Computed values

Q: What does PET-OMat-S (machine-learned potential) give for a neutral Ga antisite on the Sb site (site 2 of 2) in Al3 As4 Ga3 Sb2 (space group Pmm2) (24-atom supercell, elemental reference states)?
A: The E_form is 1.34 eV.

Task: estimate the HSE06 result for neutral interstitial B in Ag1 Ba3 Sr3 Zn2 (space group P31m) (27-atom supercell, elemental reference states) (remark: doubtful: it includes the strain energy of another functional's geometry).
Answer: E_form 1.25 eV

Q: What does r2SCAN give for a neutral S vacancy (site 3 of 4) in Hf3VS8 (space group P2/m) (24-atom cell, from the pure elements) (remark: doubtful: it includes the strain energy of another functional's geometry)?
A: The E_form is 3.80 eV.

Q: What does r²SCAN+SOC give for a neutral Ar interstitial in SrPd2In (space group P63/mmc) (32-atom cell, from the pure elements) (remark: doubtful: it includes the strain energy of another functional's geometry)?
A: The E_form is 2.34 eV.

Task: estimate the SevenNet-0 (machine-learned potential) result for a neutral La vacancy defect in La1 Mg1 Sn6 (space group P4/mmm) (32-atom supercell, elemental reference states).
Answer: E_form 2.76 eV

Task: estimate the optPBE-vdW result for a neutral S interstitial in InCoTiS3 (space group P21/m) (36-atom cell, from the pure elements) (remark: doubtful: it includes the strain energy of another functional's geometry).
Answer: E_form 0.22 eV

Q: What does PBEsol give for a neutral P antisite on the Rh site (site 2 of 2) in La1 P2 Rh2 (space group P3221) (30-atom supercell, elemental reference states)?
A: The E_form is 2.22 eV.

Task: estimate the PBEsol result for a neutral Sn antisite on the Cu site (next to 8 Pd and 4 Sn) in Cu3 Pd4 Sn2 (space group C2/m) (36-atom supercell, elemental reference states).
Answer: E_form 0.56 eV

Q: What does r2SCAN give for a neutral Mg-on-Ni antisite in MgLaNi4 (space group F-43m) (24-atom cell, from the pure elements)?
A: The E_form is 0.57 eV.

Q: What does r2SCAN give for a neutral Pt vacancy defect in Pt2 S4 Te2 V1 (space group P-1) (36-atom supercell, elemental reference states) (remark: doubtful: it includes the strain energy of another functional's geometry)?
A: The E_form is 3.58 eV.

Task: estimate the r²SCAN+D3(BJ)-ATM result for a neutral Y vacancy defect (site 2 of 2) in La3 Lu1 O9 Y2 (space group P3m1) (45-atom supercell, elemental reference states).
Answer: E_form 13.56 eV

Task: estimate the PET-OMat-S (machine-learned potential) result for a neutral Pd vacancy defect (site 3 of 3) in Ca1 Pd4 Sb3 Sr2 (space group P-4m2) (30-atom supercell, elemental reference states).
Answer: E_form 0.96 eV